1. monoclinic HfO2, Ca-W pair (CaHf–WHf), charge +1, spin 1/2, about C1 symmetry, nucleus: O with 3 Hf at 2.04 to 2.16 Å, 2.61 Å from the atom with the most spin: HSE06 (remark: this charge is never the stable one) ¹⁷O HFC principal value Aii (lowest in magnitude) -0.14 MHz, ¹⁷O HFC principal value Aii (second largest in magnitude) -0.66 MHz, ¹⁷O principal hyperfine coupling constant (largest in magnitude) -47.2 MHz, core contribution to the ¹⁷O Fermi contact term 13.2 MHz